Computed values

At the r2SCAN level, interstitial F at the Sb core of the 30° Shockley partial in GaSb [F-43m] (Burgers vector 1/6⟨112⟩, line along ⟨110⟩, glide plane (111), core structure: glide set, with its core atoms paired along the line, one defect per 17.3 Å of line) shows a distance from F to its nearest atom (at the core, charge -1) of 1.87 Å, a Löwdin charge of F (at the core, charge -1) of -0.54 e, a distance of its best site from the core's centre (charge -1) of 0.3 Å and an excess Voronoi volume of its best site in the clean core (charge -1) of 5.7 %.